Q: What does r²SCAN give for an O atom (bonded to 2 In and 1 Ga; to 2 In and 2 Ga without the defect; 3.31 Å from the defect) at an O vacancy (charge +2; the missing O was bonded to 1 In, 1 Ga and 2 Zn; nearest metals Zn at 1.8 Å, Zn at 1.8 Å, Ga at 2.7 Å, In at 3.0 Å and Zn at 3.0 Å) in a-InGaZnO<sub>4</sub> cooled at a rate of 3 × 10¹² K/s (remark: such values missed their lab check; a learned potential made the glass; includes a lasting rearrangement of the glass)?
A: The ¹⁷O quadrupole coupling constant (C_Q) is 2.82 MHz and the electric-field-gradient (EFG) asymmetry η is 0.75.